{"formula": "ordered Hf0.5Zr0.5O2", "sg": "P-1", "case": "Be_Zr, alloy with ordered site occupancies", "xc": "DFT-HSE06", "remark": "the host's gap may be too narrow", "transition level ε(2+/+) measured from the VBM [eV]": 0.95, "transition level ε(2+/+) measured down from the CBM [eV]": 4.50}
{"formula": "AlN (aluminium nitride)", "case": "Al_N, spin magnetic moments of 0 and 1 μB in charge states +4 and +3, respectively", "xc": "HISS", "remark": "the same atoms are lower as another defect; one charge is never the lowest (negative U); an unsure charge correction; this method missed its lab check", "transition level ε(4+/3+) measured from the VBM [eV]": 3.08, "transition level ε(4+/3+) measured down from the CBM [eV]": 3.54}
{"formula": "bixbyite diindium trioxide", "case": "Rh_In, In site type: 6 × O at mean 2.18 Å, spin polarization 1 μB at q = +1 and 0 μB at q = 0", "xc": "HISS", "remark": "this method missed its lab check", "transition level ε(+/0) measured from the VBM [eV]": 1.67, "transition level ε(+/0) measured down from the CBM [eV]": 1.88}
{"formula": "single Cd impurity in porous organosilicate glass (SiCOH) with methyl groups numbering two-thirds of the Si atoms", "case": "averaged over the lowest-energy site in each cell", "xc": "DD-PBE0 on r2SCAN geometries", "remark": "not checked against measurements; the glass is a bond-switching model", "transition level ε(2+/+) measured from the VBM [eV]": 4.31, "transition level ε(+/0) measured from the VBM [eV]": 4.80}
{"formula": "CuAu-type In0.5Ga0.5As", "case": "Vac_As-Zn_Ga complex, chemically ordered alloy, most stable configuration at every charge state", "xc": "DFT-r2SCAN", "remark": "one charge would lose its carrier to a band; not checked against measurements", "transition level ε(2+/0) measured from the VBM [eV]": -0.22, "pressure coefficient of ε(+2/0) − E_V [meV/GPa]": -110, "pressure coefficient of the (+2/0) transition level relative to the conduction band, as depth below the CBM [meV/GPa]": 206}
{"formula": "monoclinic ZrO2", "sg": "P21/c", "case": "As on Zr's site, net spin 1 μB at charge -2 and 0 μB at charge -3", "xc": "DD-r2SCAN", "remark": "one charge is never the lowest (negative U); the same atoms are lower as another defect", "transition level ε(2-/3-) measured from the VBM [eV]": 5.33, "transition level ε(2-/3-) measured down from the CBM [eV]": 0.68}
{"formula": "Aurivillius-phase SrBi2Ta2O9", "sg": "Cmc21", "case": "Mn on Sr's site", "xc": "r2SCAN with HSE06 band edges", "remark": "less sure for a partly filled d or f shell; the host's gap is unsure; this method missed its lab check", "transition level ε(3+/2+) measured from the VBM [eV]": 0.78, "transition level ε(3+/2+) measured down from the CBM [eV]": 2.98, "transition level ε(2+/+) measured from the VBM [eV]": 1.11, "transition level ε(2+/+) measured down from the CBM [eV]": 2.66, "transition level ε(+/0) measured from the VBM [eV]": 1.87, "transition level ε(+/0) measured down from the CBM [eV]": 1.90}
{"formula": "ordered Ga0.75Al0.25P", "sg": "P-43m", "case": "Te_P, alloy with ordered site occupancies", "xc": "DD-RSH-CAM + a hydrogenic model with r2SCAN's band mass", "remark": "this method missed its lab check", "transition level ε(+/0) measured from the VBM [eV]": 2.33, "transition level ε(+/0) measured down from the CBM [eV]": 0.04}
{"formula": "hexagonal lanthanum sesquioxide", "case": "N_O, spin magnetic moments of 0 and 1 μB in charge states +5 and +4, respectively", "xc": "DFT-r2SCAN", "remark": "an unsure charge correction; this method missed its lab check", "transition level ε(5+/4+) measured from the VBM [eV]": 0.33, "transition level ε(5+/4+) measured down from the CBM [eV]": 3.89}
{"formula": "diamond (carbon)", "case": "H_i-As_C complex, M_tot = 1 μ_B at q = +1, M_tot = 0 μ_B at q = 0, metastable state at q = +1", "xc": "HISS", "remark": "the pair isn't bound at some charges; this method missed its lab check", "transition level ε(+/0) measured from the VBM [eV]": 2.42, "transition level ε(+/0) measured down from the CBM [eV]": 3.60}
{"formula": "rutile magnesium difluoride", "case": "Cd_Mg", "xc": "DD-RSH-CAM", "remark": "a charge may not be stable; the host's gap may be too wide", "transition level ε(0/-) measured from the VBM [eV]": 12.45, "transition level ε(0/-) measured down from the CBM [eV]": 1.76, "transition level ε(-/2-) measured from the VBM [eV]": 12.50, "transition level ε(-/2-) measured down from the CBM [eV]": 1.72}
{"formula": "ZnO (zinc monoxide)", "case": "S_O-S_O complex, lowest-energy configuration for each charge state", "xc": "DD-r2SCAN", "remark": "the pair may not be bound; not checked against measurements", "transition level ε(2+/0) measured from the VBM [eV]": 0.91, "pressure coefficient of ε(+2/0) − E_V [meV/GPa]": -14, "pressure coefficient of the (+2/0) transition level relative to the conduction band, as depth below the CBM [meV/GPa]": 29}
{"formula": "rutile GeO2", "sg": "P42/mnm", "case": "Si on O's site", "xc": "r2SCAN with HSE06 band edges", "remark": "an unsure finite-size correction; the host's gap may be too narrow", "transition level ε(6+/4+) measured from the VBM [eV]": 1.36, "transition level ε(6+/4+) measured down from the CBM [eV]": 2.40}
{"formula": "F on S's site in free-standing monolayer WS2 (2H) under 2% biaxial tension", "xc": "dielectric-dependent range-separated hybrid r2SCAN", "remark": "such values missed their lab check", "transition level ε(+/0) measured from the VBM [eV]": 1.16, "transition level ε(+/0) measured down from the CBM [eV]": 1.26, "Fermi-level position of the +1/0 charge-state transition, with the vacuum level as zero [eV]": -5.16}
{"formula": "Si₂CN₄", "sg": "No. 41", "case": "Er substituting for C", "xc": "DFT-HSE06", "remark": "the host's gap may be too narrow; the carriers may be the host's own; not checked against measurements; 4f levels left out", "transition level ε(0/-) measured from the VBM [eV]": 2.54, "transition level ε(0/-) measured down from the CBM [eV]": 3.24}
{"formula": "beta-Si3N4", "sg": "P63/m", "case": "Al on Si's site next to C on Si's site, net spin 2 μB at charge +1 and 1 μB at charge 0", "xc": "HISS", "remark": "the same atoms are lower as another defect; this method missed its lab check", "transition level ε(+/0) measured from the VBM [eV]": 0.45, "transition level ε(+/0) measured down from the CBM [eV]": 6.17}
{"formula": "Ge (germanium)", "case": "Si_Ge-N_Ge complex, lowest-energy configuration for each charge state", "xc": "DFT-HSE06", "transition level ε(0/-) measured from the VBM [eV]": 0.29, "pressure coefficient of ε(0/-1) − E_V [meV/GPa]": -11, "pressure coefficient of the (0/-1) transition level relative to the conduction band, as depth below the CBM [meV/GPa]": 62}
{"formula": "interstitial Zr inside the layer in free-standing monolayer ZrNCl (β)", "xc": "dielectric-dependent range-separated hybrid r2SCAN", "remark": "a charge is only barely stable; such values missed their lab check", "transition level ε(2+/+) measured from the VBM [eV]": 2.38, "transition level ε(2+/+) measured down from the CBM [eV]": 1.50, "Fermi-level position of the +2/+1 charge-state transition, with the vacuum level as zero [eV]": -5.59}
{"formula": "WO3", "sg": "P21/c", "case": "Se on O's site, on the 4e site with 2 W neighbours at a mean 1.97 Å", "xc": "r2SCAN with HSE06 band edges", "remark": "a lower state may be missing; a charge may not be stable; an unsure finite-size correction; the host's gap is unsure", "transition level ε(6+/4+) measured from the VBM [eV]": 2.21, "transition level ε(6+/4+) measured down from the CBM [eV]": 0.90}
{"formula": "α-quartz silicon(IV) oxide", "case": "H_i-Vac_Si complex, net spin moment of 1 μB for the 0 charge state and 0 μB for the -1, metastable (not ground-state) structure at 0 and -1", "xc": "DFT-r2SCAN", "remark": "this method missed its lab check", "transition level ε(0/-) measured from the VBM [eV]": 2.07, "transition level ε(0/-) measured down from the CBM [eV]": 4.54}
{"formula": "wurtzite GaN", "sg": "P63mc", "case": "Sn on Ga's site next to interstitial N, in its lowest form at each charge", "xc": "DD-r2SCAN", "remark": "the pair may not be bound; not checked against measurements", "transition level ε(2+/+) measured from the VBM [eV]": 1.56, "pressure coefficient of ε(+2/+1) − E_V [meV/GPa]": -8, "pressure coefficient of the (+2/+1) transition level relative to the conduction band, as depth below the CBM [meV/GPa]": 46}
{"formula": "baddeleyite-type hafnium(IV) oxide", "case": "S_O-N_O complex, lowest-energy configuration for each charge state", "xc": "DFT-r2SCAN", "remark": "its two charges lie on unlike sites or axes; not checked against measurements", "transition level ε(+/-) measured from the VBM [eV]": 2.11, "pressure coefficient of ε(+1/-1) − E_V [meV/GPa]": -1, "pressure coefficient of the (+1/-1) transition level relative to the conduction band, as depth below the CBM [meV/GPa]": 6}
{"formula": "BiSbTe3", "sg": "P2/m", "case": "Cl_Te, ordered alloy, 1e Wyckoff site, mixed Sb2Bi4 coordination shell, average bond length 3.23 Å", "xc": "HSE06 + a hydrogenic model with r2SCAN's band mass", "remark": "an unsure finite-size correction; spin-orbit coupling matters here, and is left out; this method missed its lab check", "transition level ε(+/0) measured from the VBM [eV]": 0.63, "transition level ε(+/0) measured down from the CBM [eV]": 0.00}
{"formula": "ordered Ga0.5Al0.5Sb", "sg": "P-4m2", "case": "H_Sb, alloy with ordered site occupancies", "xc": "r2SCAN+rVV10 with HSE06 band edges", "remark": "spin-orbit coupling matters here, and is left out", "transition level ε(0/2-) measured from the VBM [eV]": 0.68, "transition level ε(0/2-) measured down from the CBM [eV]": 0.42}